Computed values

Within r2SCAN+rVV10, PbTiO$_3$ perovskite ((001)-oriented film under +2% biaxial strain, Amm2 phase, pseudocubic axes with a ≤ b) (remark: not checked against measurements; the cell is polar, so this may be a frozen ferroelectric's response) is found to have a point-charge polarization with formal ionic charges of 53.7 μC/cm2.
Within r2SCAN+rVV10, BF3 adsorbed on α-quartz SiO2(0001) with 9.7 geminal silanols per nm² (coverage 0.70 per nm², intact) is found to have a shortest adsorbate–surface B–O distance of 1.62 angstrom, a d$_{min}$(H···F) for O-H···F hydrogen bonds donated by the surface of 1.72 angstrom and a maximum adsorption-induced B–F bond length change of 0.078 angstrom.